crystal & symmetry & system & theory & remark & result \\
\hline
ordered In0.5Ga0.5Se & #123 & - & rSCAN & - & DOS within ~0.4 eV of EF 0.355 states/eV per atom \\
TiSnS2Se2 & Cm & - & PBEsol & doubtful: the average over energy may be far from the value at the Fermi level itself, and can even change the other way & DOS within ~0.4 eV of EF 0.304 states/eV per atom \\
Pb2CdSnTe4 & #99 & - & AM05 & - & DOS within ~0.4 eV of EF 0.182 states/eV per atom \\
Ti2CoIn & #2 & - & r2SCAN+rVV10 & - & DOS within ~0.4 eV of EF 0.799 states/eV per atom \\
Ti3TaMo8 & Immm & - & optB88-vdW & - & DOS within ~0.4 eV of EF 0.751 states/eV per atom \\
ordered LuSe0.75S0.25 & #221 & - & PBEsol & - & DOS within ~0.4 eV of EF 0.415 states/eV per atom; largest normal-mode wavenumber at the simulation cell's Brillouin-zone center 239.5 cm⁻¹; enthalpy of mixing ΔH_mix from the Fm-3m end members LuS and LuSe 20.81 meV atom⁻¹ \\
ZrIBr2 & #63 & substitutional S impurity at the Br site (SBr), 1 out of 16 & r2SCAN+D3(BJ)+SOC & - & DOS within ~0.4 eV of EF 0.185 states/eV per atom \\
ditantalum silicide & #140 & - & HSE12s & - & DOS within ~0.4 eV of EF 0.432 states/eV per atom \\
Fe2CoAl & Pmmm & Si substituting for Al, 1 in 8 & PBEsol & - & DOS within ~0.4 eV of EF 0.779 states/eV per atom; spin polarization P close to the Fermi level -5.24 %; total magnetic moment per cell 35.9 Bohr magnetons; largest local magnetic moment (spin contribution) 2.503 Bohr magnetons \\
Pd14ZnAs & #38 & neutral Pd vacancy (VPd) (site 5 of 7), calculated in a cell of 32 atoms & r2SCAN+rVV10 & - & DOS within ~0.4 eV of EF 1.014 states/eV per atom \\
Y4Co4Ga & #12 & - & PBEsol & - & DOS within ~0.4 eV of EF 1.033 states/eV per atom \\
Mg3Zr4 & #176 & substitutional Al impurity at the Mg site (AlMg), 1 out of 12 & LDA & - & DOS within ~0.4 eV of EF 0.850 states/eV per atom \\
BaSrCaAg3O6 & Cm & - & LDA & - & DOS within ~0.4 eV of EF 0.185 states/eV per atom \\
ordered Sn0.1875Ge0.1875Si0.625 & #8 & - & PBEsol & - & DOS within ~0.4 eV of EF 0.087 states/eV per atom \\
Ca2Rh3Al & R-3m & neutral Rh-on-Al antisite, 24-atom cell & r2SCAN+SOC & - & DOS within ~0.4 eV of EF 0.648 states/eV per atom \\
Ti6V2CN3 & Cm & Pb substituting for Ti (site 1 of 6), 1 in 18 & r2SCAN+rVV10 & - & DOS within ~0.4 eV of EF 0.619 states/eV per atom \\
Ba6PdN & C2/m & neutral Ba vacancy (14-fold site), 32-atom cell & PBEsol & - & DOS within ~0.4 eV of EF 1.026 states/eV per atom \\
Au2Cu3 & #83 & - & HISS & - & DOS within ~0.4 eV of EF 0.207 states/eV per atom \\
Ti3Nb2Ge3 & #193 & neutral Nb-on-Ti antisite defect (NbTi), calculated in a cell of 32 atoms & HSEsol & - & DOS within ~0.4 eV of EF 0.527 states/eV per atom \\
BaOsFeO6 & #149 & neutral O vacancy (VO), calculated in a cell of 27 atoms & r2SCAN+rVV10 & doubtful: the cells may be in different spin or electronic states, so their differences needn't come from the stated change & DOS within ~0.4 eV of EF 0.271 states/eV per atom; spin polarization P close to the Fermi level -25.19 %; total magnetic moment per cell 12 Bohr magnetons \\
SrZnGa & #44 & neutral Ga vacancy (VGa), calculated in a cell of 24 atoms & PBEsol & - & DOS within ~0.4 eV of EF 0.519 states/eV per atom \\
niobium disulfide & - & substitutional Se impurity at the S site (SeS) in a sheet, 1 out of 24 & LDA & - & DOS within ~0.4 eV of EF 0.347 states/eV per atom \\
Ba6Pt2PdAu & #146 & neutral Ba vacancy (VBa) (site 2 of 2), calculated in a cell of 30 atoms & HSE06 & - & DOS within ~0.4 eV of EF 0.525 states/eV per atom \\
ordered Ag3In0.5Al0.5 & #148 & - & r2SCAN+SOC & - & DOS within ~0.4 eV of EF 0.262 states/eV per atom \\
WPd12Sn3 & #123 & - & mBEEF & - & DOS within ~0.4 eV of EF 0.510 states/eV per atom \\
BaMg6Sn2 & P4/mmm & - & PBEsol & - & DOS within ~0.4 eV of EF 0.344 states/eV per atom \\
Ca2MnNi3As4 & C222 & - & LDA & - & DOS within ~0.4 eV of EF 0.495 states/eV per atom; spin polarization P close to the Fermi level 5.28 %; largest local magnetic moment (spin contribution) 3.515 Bohr magnetons \\
FeCoAl & #156 & neutral Fe-on-Co antisite defect (FeCo) (8-fold site), calculated in a cell of 36 atoms & HSE06 & doubtful: a reported test of magnetic order or of stability may not show what is said of it & DOS within ~0.4 eV of EF 0.261 states/eV per atom; spin polarization P close to the Fermi level -1.76 %; total magnetic moment per cell 47.33 Bohr magnetons \\
Ca3ZnO & #166 & substitutional In impurity at the Zn site (InZn), 1 out of 7 & HISS & - & DOS within ~0.4 eV of EF 0.363 states/eV per atom \\
MgPt5As & P4/mmm & Li substituting for Mg, 1 in 4 & PBEsol & - & DOS within ~0.4 eV of EF 0.491 states/eV per atom \\
HfTiS3Se & #6 & - & rev-vdW-DF2 & - & DOS within ~0.4 eV of EF 0.193 states/eV per atom \\
LaPdIn4Ga2 & #123 & neutral O interstitial defect (O_i), calculated in a cell of 32 atoms & BEEF-vdW & - & DOS within ~0.4 eV of EF 0.331 states/eV per atom \\